DFT results

Within OFR2, orthorhombic ordered Be₂Hf₀.₇₅Zr₀.₂₅ (Fmmm) (remark: doubtful: it includes the strain energy of another functional's geometry) is found to have a mixing energy relative to Be₂Hf and Be₂Zr in the P6/mmm structure of 0.833 meV atom⁻¹.